First-principles data

According to DFT-r2SCAN, trigonal LuAgMo2O8 (space group P-3m1) (remark: doubtful) has an electron effective mass of 2.23 m_e.
At the TPSSh level, Li2BaCrO4 (space group I-42m) (spins up-down-up-down) shows a magnetic moment of 0.00 μB/atom.
At the EAM (force field) level, monoclinic Pt5Ni4 (space group C2/m) shows a volume of 12.9 Å³/atom.
According to DFT-PBEsol, trigonal AuPd2CoSn2 (space group P3m1) has a lowest optical phonon at the zone centre (negative if imaginary) of 68.51 cm⁻¹.
At the SCAN level, monoclinic NaAuH2S2 (space group Pm) shows an electron effective mass of 0.26 m_e.
At the DFT-PBEsol level, orthorhombic TaNbRu2Cu4 (space group Pmm2) (ε_[001] = -2%, uniaxial) shows a density of states within about 0.2 eV of the Fermi level of 0.656 states/eV per atom, an energy relative to the unstrained cell of 2.133 meV/atom and a uniaxial stress, positive in tension of -2.594 GPa.
According to DFT (LDA), rhombohedral Mg2N (space group R-3m) has a density of states within about 0.2 eV of the Fermi level of 0.285 states/eV per atom and a mean Fermi velocity of 5.471 10⁵ m/s.
At the DFT-r2SCAN level, tetragonal CeCu2Si2 (space group I4/mmm) (at 12 GPa) shows a change in volume of -7.758 %.
At the MACE-MPA-0 (machine-learned potential) level, rhombohedral Pb2Sn2CdS5 (space group R3m) shows a volume of 25.0 Å³/atom.
According to DFT-HSE06, rhombohedral Sb4Te3 (space group R-3m) has a volume of 32.4 Å³/atom.
At the rMS-RPBEl level, Nb2As2P (space group Cm) shows a theoretical band gap of 0.00 eV.
According to DFT-PBEsol, LaSO (space group Cmce) (+2.4% shear strain between [100] and [001]) has a mean distance to the nearest neighbour of 2.278 Å, a shortest distance from O to its first shell of neighbours of 2.363 Å and a longest distance from O to its first shell of neighbours of 2.405 Å.
At the MGGAC level, hexagonal Lu6IrTeSe (space group P-62c) shows a density of states within about 0.4 eV of the Fermi level of 0.774 states/eV per atom.
At the PET-OMat-S (machine-learned potential) level, La2NiAl4Ge2 (space group I4/mmm) (+1.2% biaxial strain in the (100) plane) shows a volume of 20.8 Å³/atom.
According to r2SCAN+D3(BJ), monoclinic Hf2Zr2Se7Te (space group Pm) (ε_[100] = -0.75%, uniaxial) has an energy relative to the unstrained cell of 0.530 meV/atom and a uniaxial stress, positive in tension of -0.817 GPa.
According to DFT-PBEsol, tetragonal NbIrCuAl (space group P4_2/mmc) has a reflectance at 589 nm of 49.75 %, a refractive index at 589 nm of 3.267, an extinction coefficient at 589 nm of 2.793, a refractive index at 193 nm of 1.720 and an extinction coefficient at 193 nm of 2.603.
At the DFT-PBEsol level, monoclinic Al2Se3S2 (space group Cm) shows a bulk modulus of 27 GPa.
According to DFT-PBEsol, orthorhombic Eu2Co3RuSi4 (space group C222) (ε_[010] = +2%, uniaxial) has a density of states within about 0.2 eV of the Fermi level of 1.166 states/eV per atom, a spin polarisation near the Fermi level of 62.79 %, a largest spin moment on one atom of 6.613 μB, an energy relative to the unstrained cell of 2.566 meV/atom and a uniaxial stress, positive in tension of 2.665 GPa.
At the SevenNet-l3i5 (machine-learned potential) level, Ag2ScAlO4 (space group R-3m) (remark: without LO-TO splitting) shows a highest zone-center phonon of 672 cm-1.
According to B1WC, rhombohedral MgZn6Te7 (space group R3m) has a theoretical smallest direct gap of 2.119 eV.
According to DFT-r2SCAN, cubic BaBiO3 (space group Pm-3m) (at 4 GPa) has a density of states within about 0.2 eV of the Fermi level of 0.147 states/eV per atom.
At the DFT-PBEsol level, rhombohedral ScMg3AlO6 (space group R3m) shows a theoretical smallest direct gap of 3.672 eV.
According to DFT-r2SCAN, Ag3Pd2Sn (space group C2) (at 5 GPa) has a density of states within about 0.2 eV of the Fermi level of 0.313 states/eV per atom.
At the r2SCAN+D3(BJ) level, triclinic C34H54Se2 (space group P-1) (remark: doubtful: the cell isn't fully relaxed) shows a volume of 8.2 Å³/atom.